DFT results

RPBE//rev-vdW-DF2 run on CHNH2 adsorbed on the Mo(111) surface (remark: the same calculation in rev-vdW-DF2 missed its lab check) finished: reaction energy to form it from the gases CH4, NH3 and H2 = 1.42 eV
LAK on r²SCAN geometries run on amorphous In-Ga-Zn oxide (In:Ga:Zn = 4:1:1), O atom (bonded to 3 In and 1 Zn; 3.87 Å from the defect) at interstitial H (charge -1; as H on metal; nearest metals In at 1.8 Å, In at 2.0 Å, In at 2.4 Å, In at 3.2 Å and In at 3.6 Å) (remark: such values missed their lab check; a learned potential made the glass; the structure isn't a minimum in HSE06; usually not the lowest form at this charge; includes a lasting rearrangement of the glass) finished: ¹⁷O quadrupole coupling constant (C_Q) = 2.18 MHz
DFT-r2SCAN run on amorphous In-Zn oxide (In:Zn = 1:2), In atom (bonded to 5 O and 1 H; to 6 O without the defect; 1.94 Å from the defect) at interstitial H (charge -1; as H on metal; nearest metals In at 1.9 Å, In at 1.9 Å, In at 3.1 Å, Zn at 3.1 Å and Zn at 3.2 Å) (remark: not checked against measurements; a learned potential made the glass; usually not the lowest form at this charge; without the cell's charged background, about 0.2 eV higher per unit of positive charge; with the core hole its sign may differ) finished: initial-state In 1s core-level binding energy shift relative to the In average in the defect-free film = 0.04 eV, initial-state chemical shift of the In 1s XPS binding energy from the same atom's defect-free value = 0.01 eV
ωB97M-V//r²SCAN+rVV10 run on amorphous HfO2 with 6.7 F per nm², reaction Hf* + 4 F* + 4 SiH4(g) → Hf vacancy + HfH4(g) + 4 SiH3F(g) at a top Hf atom (originally bonded to 5 F and 1 O), 1.19 nm² cell (remark: r2SCAN+rVV10 missed its lab check on which materials etch; one patch of a glass that a learned potential made; the surface is metastable, as it has a lower form) finished: overall reaction energy per removed atom = 9.09 eV